Formula & Space group & experimental value & Method & Result \\
\hline
CdKN$_3$O$_6$ & R3 & - & r2SCAN & calculated density 3.20 g cm⁻³; energy relative to the most stable decomposition products 112 meV per atom; atomisation energy per atom 3.73 eV per atom \\
CsNa$_2$Au$_3$Bi$_2$ intermetallic & P-3m1 & - & r²SCAN+rVV10 & calculated density 7.29 g cm⁻³; energy relative to the most stable decomposition products 121 meV per atom; atomisation energy per atom 2.70 eV per atom \\
Sr2CaTeO6 & P21/c & - & r2SCAN & calculated density 5.23 g cm⁻³; energy relative to the most stable decomposition products -39 meV per atom; atomisation energy per atom 5.12 eV per atom \\
TiTaH7As4O18 & P1 & - & r2SCAN & calculated density 3.99 g cm⁻³ \\
AuZnIn intermetallic & F-43m & - & r2SCAN & calculated density 10.02 g cm⁻³; energy relative to the most stable decomposition products 28 meV per atom; atomisation energy per atom 2.66 eV per atom; total density of states (TDOS) at E$_F$ 0.33 per eV per atom \\
CsAlO$_2$ (cesium aluminum oxide) & Fd-3m & - & r2SCAN & calculated density 4.74 g cm⁻³ \\
Li$_4$HgP$_2$ (lithium mercury phosphide) & R-3m & - & r²SCAN+rVV10 & calculated density 3.67 g cm⁻³; energy relative to the most stable decomposition products 22 meV per atom; atomisation energy per atom 2.65 eV per atom \\
K$_4$Hf$_3$Se$_{14}$ (potassium hafnium selenide) & C2/c & - & r²SCAN+rVV10 & calculated density 5.09 g cm⁻³; atomisation energy per atom 4.08 eV per atom \\
GeK$_4$Se$_4$ & Pnma & GeK4Se4 (cubic): density = 3.155 g/cm³ (203 K, X-ray density) & r²SCAN+rVV10 & calculated density 3.11 g cm⁻³; energy relative to the most stable decomposition products 31 meV per atom; atomisation energy per atom 3.22 eV per atom \\
AsCu$_3$Se$_4$ & I-42m & density = 5.61 g/cm³ & r2SCAN & calculated density 5.64 g cm⁻³; energy relative to the most stable decomposition products -17 meV per atom; atomisation energy per atom 3.28 eV per atom; total density of states (TDOS) at E$_F$ 0.23 per eV per atom \\
IrGaGe (iridium gallium germanide) & Cm & - & r2SCAN & calculated density 11.21 g cm⁻³; atomisation energy per atom 4.96 eV per atom; total density of states (TDOS) at E$_F$ 0.35 per eV per atom \\
3R-S$_2$Ta & R3m & S2Ta (phase not stated): density = 6.86 g/cm³ & rev-vdW-DF2 & calculated density 7.02 g cm⁻³; total density of states (TDOS) at E$_F$ 0.79 per eV per atom \\